HSE06 on r2SCAN geometries gives a Ga atom (bonded to 4 O; 3.60 Å from the defect) at an O vacancy (charge +2; the missing O was bonded to 2 In and 1 Zn; nearest metals In at 2.0 Å, In at 2.1 Å, Zn at 2.8 Å, Zn at 3.5 Å and Ga at 3.6 Å) in amorphous InGaZnO4 (remark: such values missed their lab check; a learned potential made the glass; includes a lasting rearrangement of the glass; the sign means little, as η is near 1) a ⁷¹Ga QCC (C_Q) of 14.6 MHz.
LAK on r2SCAN geometries predicts that a Ga atom (bonded to 4 O; 3.09 Å from the defect) at interstitial H (charge +1; as a hydroxyl; nearest metals Zn at 2.5 Å, Zn at 2.7 Å, Zn at 2.8 Å, Ga at 2.8 Å and Ga at 3.1 Å) in gallium zinc oxide (amorphous, 1 Ga per 2 Zn) (remark: such values missed their lab check; a learned potential made the glass; includes a lasting rearrangement of the glass) has a ⁷¹Ga QCC (C_Q) of -16.4 MHz.
LAK on r2SCAN geometries gives a Ga atom (bonded to 4 O; to 5 O without the defect; 3.66 Å from the defect) at an O vacancy (charge 0; the missing O was bonded to 1 In and 3 Ga; nearest metals Ga at 1.3 Å, In at 2.2 Å, Ga at 2.4 Å, Ga at 3.0 Å and In at 3.5 Å) in indium gallium oxide (amorphous, 1 In per 5 Ga) (remark: such values missed their lab check; a learned potential made the glass) a ⁷¹Ga QCC (C_Q) of -26.2 MHz.
HSE06 on r2SCAN geometries gives a Ga atom (bonded to 5 O at 1.86 to 2.03 Å) in amorphous In-Ga oxide (In:Ga = 1:2) (defect-free, quenched sample 2) (remark: such values missed their lab check; a learned potential made the glass) a ⁷¹Ga QCC (C_Q) of -8.2 MHz.